Calculated properties

Calculations on the gas-phase dissociative ionization e⁻ + Rh(OMe)2 → Rh(OMe)⁺ (rearranged) + OCH3 + 2 e⁻ with ωB97M-V//ωB97X-D3(BJ) (remark: not checked against measurements) yield a thermochemical threshold energy at 0 K of 9.91 eV. Calculations on a 4-atom Bi cluster on bare θ-TaN(0001), ending in Ta (lowest form found, unreacted with the surface) with GGA-PBEsol (remark: the same calculation in r2SCAN+rVV10 missed its lab check; a larger cell may hold a lower, longer shape) yield a binding energy per atom against isolated adatoms (positive if bound) of -0.11 eV, an energy to detach one atom as an isolated adatom of -0.16 eV, a binding energy per atom against free atoms (positive if bound) of 4.85 eV and an energy to split into adsorbed clusters of 2 and 2 atoms of 0.28 eV. With HSE06 on r2SCAN geometries, we obtain for an In atom (bonded to 6 O; to 5 O without the defect; 3.30 Å from the defect) at interstitial H (charge -1; as H on metal; nearest metals Zn at 1.9 Å, In at 1.9 Å, In at 2.1 Å, In at 3.2 Å and In at 3.3 Å) in amorphous multicomponent oxide with In, Ga and Zn cations in a mole ratio of 2:2:1 (remark: such values missed their lab check, which had only other elements; a learned potential made the glass; usually not the lowest form at this charge) a quadrupole coupling C_Q of ¹¹⁵In of -170 MHz. With ωB97M-V/SMD//B3LYP-D4, we obtain for the third intermediate in the aqueous cleavage of the Si-O bond of SiF3-OSi(OH)3 (a cluster model of SiO2) by F⁻ (3 further explicit waters, etchant at 1 mol/L, associative path; at this point: adduct) a Si-O Wiberg bond order (bond to the leaving group) of 0.31, an intrinsic atomic orbital charge on the central Si of 1.98 e and an intrinsic atomic orbital charge on the leaving O of -0.85 e.